{"formula": "ZnTe", "sg": "P6₄22, hexagonal", "case": "gold-for-zinc substitution (AuZn), 1 of 12 replaced", "xc": "r2SCAN+rVV10", "remark": "doubtful", "substitutional energy [eV]": 1.2}
{"formula": "Y₆AsSb₅(010) surface", "sg": "C2/m, monoclinic", "case": "t_film = 19.3 Å", "xc": "HISS", "computed band gap [eV]": 0.0}
{"formula": "TiVMo2N4", "sg": "P2/m", "xc": "DFT-PBEsol", "density of states within about 0.4 eV of the Fermi energy [states/eV per atom]": 0.404}
{"formula": "CoNi2Al2", "case": "(001) film, about 7 Å thick (on the ordered crystal's own axes)", "xc": "DFT-PBEsol", "WF [eV]": 4.9}
{"formula": "W₃RuIr₂(110) surface", "sg": "P4/mmm, tetragonal", "case": "t_film = 7.8 Å", "xc": "DFT (r2SCAN)", "WF [eV]": 4.8}
{"formula": "CaPtGe", "sg": "P6̄2m, hexagonal", "xc": "PET-OMat-S (machine-learned potential)", "C44 [GPa]": 41.76, "Poisson's ratio (Hill)": 0.330, "polycrystalline longitudinal sound velocity [km s⁻¹]": 3.879, "shear sound speed (polycrystalline) [km s⁻¹]": 1.955, "elastic-constant Debye temperature TD [K]": 240.3}
{"formula": "3R-CuInO₂", "case": "niobium-for-indium substitution (NbIn), Nb doping level: 14.3%", "xc": "DFT-PBEsol", "remark": "doubtful: the moment doesn't fit the electron count, so bands are partly filled on this k-mesh", "computed largest energy gap near the Fermi level [eV]": 0.465, "computed ε(lowest unoccupied) − ε(highest occupied) [eV]": 0.000}
{"formula": "Mn₃Ir", "sg": "Pm3̄m, cubic", "experiment": "ordered moment 2.6 μB (L12 (AuCu3 type), for Mn)", "xc": "DFT-PBEsol", "density of states within about 0.4 eV of the Fermi energy [states/eV per atom]": 1.393, "spin polarization around the Fermi energy [%]": 4.85, "maximum local spin moment [Bohr magnetons]": 0.413}
{"formula": "Ca2Pd2In3", "sg": "C2/m", "case": "(110) surface, 8.0 Å film", "xc": "hybrid DFT (HSE06)", "WF [eV]": 3.2}
{"formula": "Hf₂Ni₃Cu₄", "sg": "C2/m, monoclinic", "xc": "DFT (r2SCAN)", "E_form [eV/atom]": -0.3}
{"formula": "RbTlIn₂I₂Cl₂", "sg": "P2/m, monoclinic", "xc": "DFT-PBEsol", "elastic-constant Debye temperature TD [K]": 115.2}
{"formula": "Ba3MgAg3", "sg": "P-1", "case": "neutral Ba vacancy (7-fold site), 28-atom cell", "xc": "SG4", "density of states within about 0.4 eV of the Fermi energy [states/eV per atom]": 0.687}